According to DFT-r2SCAN, a Ga atom (bonded to 4 O at 1.80 to 1.91 Å) in amorphous Ga-Zn mixed oxide with a molar Ga-to-Zn ratio of 5:1 (defect-free, melt-quenched sample 6) (remark: such values missed their lab check; a learned potential made the glass) has a ⁷¹Ga C_Q of -9.5 MHz and an asymmetry parameter η of the electric field gradient tensor of 0.31.
At the PBE0-D3(BJ)//ωB97X-D3(BJ) level, the gas-phase abstraction Rh(acac)(cod) + CH3 → Rh(CH3C(O)CHC(CH2)O)(cod) + CH4 (acac: acetylacetonate, cod: 1,5-cyclooctadiene) (remark: the same calculation in ωB97M-V missed its lab check on activation energies) shows an enthalpy of activation at 298 K (doublet pathway, from separated reactants) of 23.7 kJ/mol.
According to HSE06 ΔSCF on r2SCAN+rVV10 geometries, a Mo atom (bonded to 2 O and 2 Cl, and to O of the surface) of intact adsorbed MoO2Cl2 on dimerized Ge(100) (2×1) fully covered by OH/H pairs, one per dimer, with the OH groups in line along one side of the row (0.78 nm⁻² coverage) (remark: its lab check passed, but had no case like this; its calibration, in a metal, may not carry over; less sure, as electrons probably drifted into a level that the hole pulls down; functionals disagree widely; less sure for a transition metal in a compound) has a Mo 3d5/2 BE (vs. E_vac of the adsorbate-free surface, one-point calibration to experiment) of 236.98 eV.
At the DFT-r2SCAN level, an In atom (bonded to 6 O; 2.45 Å from the defect) at an O vacancy holding two H (charge +2; as one H on metal and a hydroxyl; the missing O was bonded to 2 In and 1 Ga; nearest metals Ga at 1.9 Å, In at 2.7 Å, Ga at 3.0 Å, Ga at 3.2 Å and In at 3.4 Å) in amorphous In-Ga mixed oxide with a molar In-to-Ga ratio of 1:2 (remark: such values missed their lab check, which had only other elements; a learned potential made the glass) shows an indium-115 quadrupolar coupling C_Q of -132 MHz and an asymmetry parameter η of the electric field gradient tensor of 0.69.
According to r2SCAN on HSE06 geometries, the nitrogen–phosphorus complex (N_i–P_N) in wurtzite GaN [P63mc] (charge 0, spin 1/2, about Cs symmetry, nucleus: Ga with 3 N at 1.92 to 1.93 Å and 1 P at 2.17 Å, 2.17 Å from the atom with the most spin) has a ⁶⁹Ga quadrupolar coupling constant CQ of 9.65 MHz and a local spin population from Voronoi analysis of -0.003 electrons.
According to r2SCAN+rVV10, Zr(NEtMe)4 adsorbed on a free monolayer of WS2 (adsorbed as the whole molecule, 0.72 per square nanometre) has an E_def(surface) of 0.00 eV, a ΔE_def of the adsorbate of 0.05 eV, an interaction energy between the distorted adsorbate and distorted surface of -0.89 eV and an adsorption energy contribution from nonlocal vdW correlation of -0.73 eV.
At the level of a mean-field microkinetic model on RPBE//rev-vdW-DF2 (worse than guessing on published processes), thermal ALD of TiSi2 on Si/Ti-terminated C54-TiSi2(131) (axes a < b < c) from Ti(CH3)Cl3, then SiH2Cl2 (doses: 10 Pa for 2 s then 100 Pa for 10 s, with 5 s purges) (remark: this model missed its lab check; growth from the precursor alone may be false; the model has no sink for the precursor's carbon, so any that stays limits growth; saturation is unsure, as dense layers rebuild the surface; no growth of TiSi2, with solid C favoured; that may be false, as this functional puts deposition too far uphill) shows a net Si GPC at 400 °C of 0.00 atoms/nm² and a net Ti GPC at 400 °C of 0.00 atoms/nm².
According to DFT-HSE06, the vacancy–selenium complex (V_In–Se_P) in zinc-blende InP (charge -1, spin 1/2, about Cs symmetry, nucleus: In with 4 P at 2.55 to 2.57 Å, 2.55 Å from the atom with the most spin) (remark: the isotropic part lacks core polarization) has a smallest-magnitude principal component of the indium-115 hyperfine interaction of -98.4 MHz, a principal ¹¹⁵In hyperfine coupling constant of intermediate magnitude of -98.8 MHz and an A(¹¹⁵In) principal value (largest in magnitude) of -104 MHz.
According to DFT-PBEsol, Zn diffusion along the coincidence interface of Ir(111) with Ti-terminated TiN(111) (matched at 16:13 surface cells, rotated by 13.9°, TiN strained by 0.8% and 0.8%) (remark: the same calculation in r2SCAN missed its lab check; an idealized interface) has an energy of substitutional Zn relative to the lowest-energy Zn configuration there of 0.00 eV.
According to LAK on r2SCAN geometries, β-Ga2O3:Mn (C2/m) with [Mn] = 1.6×10²¹ cm⁻³ (4.17% of the Ga sites) (neutral dopants periodically arranged on Cs sites with 6-fold oxygen coordination, undoped lattice constants from r2SCAN, SOC omitted) (remark: not checked against measurements; another form is close in energy, and other methods may prefer it) has a calculated average energy of the second-lowest in-gap majority-spin Mn d state, referenced to the valence band maximum of 2.81 eV, a calculated bottom of the second-lowest majority-spin Mn d level in the gap (above the valence band edge) of 2.74 eV, a calculated top of the second-lowest majority-spin Mn d level in the gap (above the valence band edge) of 2.86 eV, a filling of the second-lowest in-gap Mn d level (majority spin) of 0.0 % and a share on Mn of the second-lowest majority-spin Mn d level in the gap of 66 %.
At the DLPNO-CCSD(T)/CBS//B3LYP-D4 plus ωB97M-V/SMD solvation with no outer waters level, the aqueous-phase ligand substitution step [Sn(H2O)5]²⁺ + NH2OH ⇄ [Sn(NH2OH)(H2O)4]²⁺ + H2O (ligand, in any protonation state: hydroxylamine) (remark: the same calculation in ωB97M-V/SMD missed its lab check; the method's mean absolute error on like measurements is 9.5 log units) shows a log K for binding at 25 °C of 5.0.
At the DFT-HSE06 level, the silicon–fluorine complex (Si_Hf–F_O) in ferroelectric orthorhombic HfO2 (charge 0, spin 1/2, on the O site with 3 Hf at a mean 2.10 Å, about C1 symmetry, nucleus: Si with 3 O at 1.69 to 1.72 Å, part of the defect and with the most spin) (remark: this charge is never the stable one; the electron may be partly the host's own; the isotropic part lacks core polarization) shows an isotropic ²⁹Si hyperfine parameter A_iso of -1702 MHz and a b(²⁹Si) (A∥ = a + 2b) of -58.0 MHz.
According to HSE06 on r2SCAN geometries, an In atom (bonded to 5 O at 2.11 to 2.21 Å) in amorphous In-Ga-Zn-O (In:Ga:Zn = 3:2:1) (defect-free, melt-quenched sample 4) (remark: such values missed their lab check, which had only other elements; a learned potential made the glass; the sign means little, as η is near 1) has an indium-115 quadrupolar coupling C_Q of 128 MHz.
According to r2SCAN+rVV10, one Sc atom on free-standing monolayer 1T-TiS2 with two S vacancies, one in each face and as close as they can be (at the transition state for passing through) has an E_def(sheet) of 2.81 eV.
At the DFT-r2SCAN level, copper incorporated on the titanium sublattice (Cu_Ti) in rutile (TiO2) (spin-polarized, total moment 1 μB at charge state -2 and 0 μB at charge state -3) (remark: depends on the cell's size; such values missed their lab check) shows a lattice relaxation energy in charge state -2, starting from the relaxed structure of charge state -3 of 0.62 eV, a Huang-Rhys parameter for charge state -2, from the relaxed geometry of charge state -3 of 11, an effective phonon frequency ħΩ for charge state -2 in the -2/-3 configuration coordinate diagram of 43 meV, a lattice relaxation energy in charge state -3, starting from the relaxed structure of charge state -2 of 0.60 eV, a Huang-Rhys parameter for charge state -3, from the relaxed geometry of charge state -2 of 11 and an effective phonon frequency ħΩ for charge state -3 in the -2/-3 configuration coordinate diagram of 39 meV.
At the DFT-HSE06 level, the magnesium–gallium complex (Mg_Si–Ga_Si) in α-quartz SiO2 [P3221] (ground-state configuration in each charge state) (remark: the pair may not be bound; the supercell may bias an open shell's anisotropy; depends on the cell's size; its two charges lie on unlike sites or axes; not checked against measurements) shows a thermodynamic transition level ε(-1/-2) relative to the valence band maximum at a hydrostatic volumetric strain of -1.5% of 3.471 eV, a thermodynamic transition level ε(-1/-2) relative to the valence band maximum at a hydrostatic volumetric strain of +1.5% of 3.538 eV, a (-1/-2) charge transition level above the VBM at -2% biaxial strain in the (001) plane of 3.363 eV, a (-1/-2) charge transition level above the VBM at +2% biaxial strain in the (001) plane of 3.653 eV, a thermodynamic transition level (-1/-2) relative to the valence band maximum, uniaxial stress along [100] giving -1% strain, energetically preferred orientation of 3.486 eV and a thermodynamic transition level (-1/-2) relative to the valence band maximum, uniaxial stress along [100] giving +1% strain, energetically preferred orientation of 3.535 eV.